Simulation summary

r2SCAN+SOC predicts that the neutral point defect Nᵢ in W₂B (tungsten boride) [I4/mcm, #140] (B-rich limit, 24-atom supercell) (remark: doubtful: it includes the strain energy of another functional's geometry) has a formation enthalpy of 2.64 eV.